Simulation summary

Pt6CrNb (space group P4/mmm, No. 123); rev-vdW-DF2 (remark: doubtful: it includes the strain energy of another functional's geometry); formation energy from the elements: -0.4 eV/atom
Ni2SrP2 (space group I4/mmm, No. 139); PBEsol; formation energy from the elements: -0.9 eV/atom
Ba2NaO6At (space group Fm-3m, No. 225); r2SCAN; formation energy from the elements: -2.0 eV/atom
V2Ta2NiCo6 (space group P3m1, No. 156); PBEsol; formation energy from the elements: -0.1 eV/atom